Simulation summary

[r2SCAN] Rh3Sn4 in No. 166, Rh-site Co (CoRh) (next to 2 Rh and 6 Sn), 1 in every 12 substituted: substitutional energy = 1.40 eV
[r2SCAN+rVV10] zinc telluride, Zn-site Mo (MoZn), 1 in every 16 substituted: substitutional energy = 3.67 eV
[HSE06] Sr2AlNbO6 in Fm-3m, Cr substituting for Al, 1 in 4 (remark: doubtful: it includes the strain energy of another functional's geometry): substitutional energy = 1.93 eV
[r2SCAN+D3(BJ)] ordered ZnCl1.5Br0.5 in No. 25, Zn-site Al (AlZn) (next to 2 Br and 2 Cl), 1 in every 8 substituted: substitutional energy = 1.44 eV
[HSE06] MgPt2Zn2Ga2 in No. 166, Pt-site Pd (PdPt), 1 in every 8 substituted: substitutional energy = 0.41 eV
[r2SCAN] CdGa2SnAs4 in I-42m, Bi substituting for Sn, 1 in 5 (remark: doubtful): substitutional energy = 1.27 eV
[r2SCAN+SOC] MgHfZn11 in No. 2, Zn-site Cd (CdZn) (site 5 of 7), 1 in every 22 substituted (remark: doubtful: it includes the strain energy of another functional's geometry): substitutional energy = 0.42 eV
[HSE06] ditungsten boride in No. 140, W-site Ge (GeW), 1 in every 16 substituted: substitutional energy = 2.20 eV
[PBEsol+D3(BJ)] Ca4LaB3O10 in No. 8, O-site Cl (ClO) (site 2 of 6), 1 in every 20 substituted (remark: doubtful: it includes the strain energy of another functional's geometry): substitutional energy = 4.92 eV
[PBEsol] 4H-silicon carbide, Si-site Be (BeSi) (site 1 of 2), 1 in every 36 substituted (remark: doubtful: the cell isn't fully relaxed): substitutional energy = 3.71 eV
[PBEsol] D022 Pd3In, Pd-site Re (RePd) (site 2 of 2), 1 in every 24 substituted: substitutional energy = 2.52 eV
[PBEsol] Ba2Cd2As3 in No. 12, Cd-site Cu (CuCd) (site 2 of 2), 1 in every 12 substituted: substitutional energy = 0.75 eV
[LDA] HfSn3Se8 in No. 2, Se-site P (PSe) (site 1 of 4), 1 in every 16 substituted (remark: doubtful: it includes the strain energy of another functional's geometry): substitutional energy = 1.89 eV
[r2SCAN] ordered Cd0.4Zn0.6Te in No. 160, Te-site As (AsTe) (site 4 of 5), 1 in every 20 substituted: substitutional energy = 1.42 eV
[rev-vdW-DF2] Sc3Bi2Se in No. 12, Bi-site Pb (PbBi) (site 2 of 3), 1 in every 12 substituted (remark: doubtful: it includes the strain energy of another functional's geometry): substitutional energy = 0.56 eV
[PBEsol] yttrium fluoroselenide in No. 11, Se-site Sb (SbSe) (site 4 of 4), 1 in every 16 substituted (remark: doubtful): substitutional energy = 3.44 eV
[r2SCAN] zircon-type ZrSiO4, Zr-site Cd (CdZr), 1 in every 6 substituted: substitutional energy = 12.39 eV
[BEEF-vdW] La2MoO6 in No. 142, Mo-site Co (CoMo), 1 in every 4 substituted (remark: doubtful: it includes the strain energy of another functional's geometry): substitutional energy = 7.70 eV
[r2SCAN+D3(BJ)] GeS2 in P42/nmc, Rh substituting for Ge, 1 in 8 (remark: doubtful): substitutional energy = 2.02 eV
[SevenNet-0 (machine-learned potential)] Al2SiO5 in No. 58, Si-site Ge (GeSi), 1 in every 4 substituted: substitutional energy = 3.43 eV
[MS1] NiAl5 in No. 140, Al-site Sn (SnAl) (10-fold site), 1 in every 40 substituted (remark: doubtful: it includes the strain energy of another functional's geometry): substitutional energy = 0.97 eV
[r2SCAN] HfTi2GeO8 in No. 8, Ti-site Bi (BiTi) (5-fold site), 1 in every 6 substituted: substitutional energy = 7.78 eV
[r2SCAN] SrAgTeF in No. 129, Te-site Bi (BiTe), 1 in every 8 substituted: substitutional energy = 1.84 eV
[MACE-MPA-0 (machine-learned potential)] Ba3SnO in No. 74, O-site S (SO), 1 in every 6 substituted: substitutional energy = 2.32 eV
[r2SCAN+SOC] Ti2Al in No. 139, Al-site Cd (CdAl), 1 in every 9 substituted: substitutional energy = 0.91 eV
[SevenNet-0 (machine-learned potential)] chalcopyrite cadmium silicon arsenide, Si-site Se (SeSi), 1 in every 10 substituted: substitutional energy = 0.87 eV
[PBEsol] TiTa2NbCo8 in Cm, Zr substituting for Ta (next to 12 Co, 3 Ta and 1 Ti), 1 in 6 (remark: doubtful: it relaxed to a cell whose proportions differ from the given one's by over 8%): substitutional energy = -0.22 eV
[SevenNet-l3i5 (machine-learned potential)] Mg3Se2Te in No. 9, Te-site Sb (SbTe), 1 in every 8 substituted: substitutional energy = 1.39 eV
[HSE06] K3AuSn4 in No. 59, Sn-site Sb (SbSn) (site 2 of 2), 1 in every 16 substituted: substitutional energy = 0.09 eV
[SevenNet-l3i5 (machine-learned potential)] niobium monosulfide in No. 164, Nb-site vanadium, 1 in every 18 substituted: substitutional energy = 0.15 eV
[AM05] bcc tantalum metal, substitutional Y dopant (YTa), 1 in every 32 substituted (remark: doubtful: it includes the strain energy of another functional's geometry): substitutional energy = 1.88 eV
[r2SCAN] Hf3TaS7Se in No. 156, S-site Br (BrS) (site 4 of 7), 1 in every 28 substituted (remark: doubtful: it includes the strain energy of another functional's geometry): substitutional energy = -0.51 eV